Simulation summary

HSE06 run on zinc-blende InP in F-43m, #216, Bi-on-In substitution (BiIn) finished: emission width at 300 K (hole capture at charge 0) = 0.24 eV
DD-RSH-CAM run on ordered Sc0.125Al0.875N in Cm, #8, Y-on-Sc substitution (YSc), an ordered alloy finished: emission width at 300 K (electron capture at charge +1) = 0.62 eV
HSE06 run on monoclinic HfO2 in P21/c, W on Hf's site finished: emission width at 300 K (electron capture at charge +2) = 0.70 eV
DD-RSH-CAM run on HfZrO4 in Cmmm, F on O's site, on the 4g site with 1 Hf + 2 Zr neighbours at a mean 2.10 Å (remark: a lower state may be missing; this method missed its lab check on levels) finished: emission width at 300 K (hole capture at charge 0) = 0.68 eV
HSE06 run on ordered In0.125Al0.875N in Cm, #8, W-on-In substitution (WIn), an ordered alloy finished: emission width at 300 K (hole capture at charge +1) = 0.61 eV
DD-RSH-CAM run on tetragonal GeO2, Zn-on-Ge substitution (ZnGe) (remark: a charge may not be stable) finished: emission width at 300 K (electron capture at charge -1) = 0.61 eV
DD-RSH-CAM run on cubic AlP, N in an interstitial position (N_i) (remark: a lower state may be missing; this method missed its lab check on levels) finished: emission width at 300 K (hole capture at charge -1) = 0.49 eV
HSE06 run on 2H-AlN, Pd-on-Al substitution (PdAl) finished: emission width at 300 K (electron capture at charge 0) = 0.54 eV
HSE06 run on Al2MgO4 spinel, C-on-Al substitution (CAl) (remark: this method missed its lab check on levels) finished: emission width at 300 K (hole capture at charge 0) = 1.09 eV
HSE06 run on α-Si3N4, B-on-N substitution (BN), on the 2a site with 3 Si neighbours at a mean 1.73 Å finished: emission width at 300 K (hole capture at charge -1) = 0.77 eV
DD-RSH-CAM run on zinc-blende Ge0.5Si0.5, Er-on-Si substitution (ErSi) (remark: not converged with the cell's size; a charge may not be stable; this method missed its lab check on levels) finished: emission width at 300 K (electron capture at charge 0) = 0.30 eV
HSE06 run on hexagonal BN, Y-on-B substitution (YB) finished: emission width at 300 K (electron capture at charge +1) = 0.67 eV